Computed values

Formula & Space group & Case & experimental value & Functional & Remark & Result \\
\hline
cubic AlF3 & Pm-3m & - & AlF3 (R-3c): band gap 11.0 eV (approximate value) & rSCAN & - & theoretical largest Eg near the Fermi energy 8.546 eV; theoretical gap between the highest occupied and lowest unoccupied levels 8.546 eV \\
orthorhombic Al3Pt2Nb & Pmc2_1 & (110)-oriented surface, 11.2 Å thick film & - & r2SCAN & - & theoretical band gap Eg 0.00 eV \\
monoclinic ZrHfCo4Si4 & C2/m & (010)-oriented surface, 5.5 Å thick film & - & MACE-MPA-0 (machine-learned potential) & - & surface formation energy 2.39 J/m2 \\
hexagonal BiNa3 & P6_3/mmc & (0001)-oriented surface, 9.6 Å thick film & - & HSE06 & - & ionization energy 3.08 eV \\
orthorhombic NiPdSi2 & Pmn2_1 & (100)-oriented surface, 8.5 Å thick film & - & PBE & - & surface formation energy 1.50 J/m2 \\
Nb2SC MAX phase & P63/mmc & - & - & PET-MAD-S 1.6 (machine-learned potential) & - & V/N 14.0 Å³ per atom \\
In2Ga2P3Sb & Amm2 & - & - & PBE & - & theoretical gap between the highest occupied and lowest unoccupied levels 0.000 eV \\
hexagonal Al5Co2 & P6_3/mmc & Zn_Al (next to 10 Al and 3 Co), sublattice concentration 1/20 & - & PBEsol & doubtful: the average over energy may be far from the value at the Fermi level itself, and can even change the other way & DOS within ~0.4 eV of EF 0.367 states/eV per atom \\
LiCoPO4 & I-4 & (100) surface, 9.5 Å film & - & WC & - & ionization energy 5.50 eV \\
tetragonal Hf2Ti3C2N3 & I4/mmm & - & - & PBE & - & DOS within ~0.4 eV of EF 0.354 states/eV per atom \\
orthorhombic Ga2InAl2P5 & Imm2 & - & - & PBE & - & crystallographic density Dx 3.510 g/cm^3; average nearest-neighbor distance 2.406 angstrom; unit-cell parameter a 3.952 angstrom; length of lattice vector b 3.955 angstrom; c 28.03 angstrom; mean nearest-neighbour (NN) distance of indium for a coordination number of 4 2.540 angstrom \\
hexagonal Pt2Si3 & P6_3/mmc & (0001)-oriented surface, 18.2 Å thick film & - & MACE-MPA-0 (machine-learned potential) & - & surface formation energy 1.31 J/m2 \\
orthorhombic MoW & Cmmm & (010)-oriented surface, 6.7 Å thick film & - & PBE & - & surface formation energy 3.11 J/m2 \\
GeAsSe & - & 2D slab & - & PBEsol & - & ionization energy 5.68 eV \\
rhombohedral Sb2S3 & R-3m & As_S (6-fold site), -0.5% (0001) epitaxial strain, dopant fraction 1/21 & undoped Sb2S3 (antimonite, Pnma): band gap 1.7 eV & MS2 & - & theoretical largest Eg near the Fermi energy 0.341 eV; theoretical gap between the highest occupied and lowest unoccupied levels 0.000 eV \\
CaAg & R-3m & - & - & PBE & - & theoretical band gap Eg 0.00 eV \\
rhombohedral Ge2TeSe & R3m & (11-20)-oriented surface, 10.1 Å thick film & - & PBE & - & ionization energy 4.87 eV \\
willemite-II Si3N4 & I-43d & - & Si3N4 (amorphous): band gap 5.0 eV (298 K) & PBE & - & theoretical largest Eg near the Fermi energy 4.005 eV; theoretical gap between the highest occupied and lowest unoccupied levels 4.005 eV \\
orthorhombic Cd2ZnMgO4 & Cmc2_1 & - & - & r2SCAN & - & crystallographic density Dx 5.624 g/cm^3; average nearest-neighbor distance 2.025 angstrom; unit-cell parameter a 6.779 angstrom; length of lattice vector b 12.02 angstrom; c 5.486 angstrom; mean nearest-neighbour (NN) distance of zinc for a coordination number of 4 1.985 angstrom \\
trigonal BiTeI & P3m1 & 2D slab, 3-layer & - & r2SCAN+SOC & doubtful & ionization energy 6.02 eV \\
orthorhombic AlGa2Sb3 & C222_1 & - & - & SevenNet-0+D3(BJ) (machine-learned potential) & - & V/N 29.0 Å³ per atom \\
6H-ZnS & - & (10-10)-oriented surface, 4.3 Å thick film & ZnS (phase not stated): ionisation energy 7.5 eV & LDA & - & ionization energy 5.08 eV \\
Sn2Ge3SeTe4 & Cm & (010) surface, 8.5 Å film & - & PBE & doubtful: the k-mesh, or the interpolation on it, may be too coarse & theoretical band gap Eg 0.51 eV \\
trigonal V2C & P-3m1 & (10-10)-oriented surface, 7.5 Å thick film & - & PBE & - & WF 2.75 eV \\